{"compound": "BuSH adsorbed on bare Co(0001)", "system": "coverage 1.19 per nm², intact", "method": "rev-vdW-DF2", "remark": "at best metastable, as a reacted form is lower in r2SCAN+rVV10", "min. d(S–Co), adsorbate S to surface Co [Å]": 2.19}